heavily In-doped 4H-SiC (P6_3mc) with 2.08% substitution on the C sublattice (1.0×10²¹ cm⁻³), periodically repeated neutral dopants, h site coordinated by 4 Si, r2SCAN lattice constants of the pristine host, site symmetry 3m, no SOC
functional: LAK on r2SCAN geometries
remark: not checked against measurements; another form is close in energy, and other methods may prefer it
computed mean energy of the lowest minority-spin In p level in the gap (above the valence band edge): 1.41 eV
computed bottom of the lowest minority-spin In p level in the gap (above the valence band edge): 1.36 eV
computed top of the lowest minority-spin In p level in the gap (above the valence band edge): 1.43 eV
filling of the lowest minority-spin In p level in the gap: 100 %
share on In of the lowest minority-spin In p level in the gap: 31 %